First-principles data

Compound, System, Method, Remark, Result
H_i in a-In-Hf-O (In:Hf = 5:1), "structure 3, 155 atoms per cell, E_F = E_C, μ = ½E(H2)", DFT (r2SCAN), a learned potential made the glass; not checked against measurements, "formation energy at the most stable site (charge +1) -1.02 eV; formation energy at the most stable site (charge -1, counting only the hydride at -1) 0.97 eV"
reaction MoH2Cp2* → MoH2(Cp)* + (Cp)* on Si-terminated Mo5Si3(110), -, RPBE//rev-vdW-DF2, the saddle has no imaginary mode on a rigid slab; DFT didn't follow the whole path, energy of the transition state relative to the gas-phase reactant 0.38 eV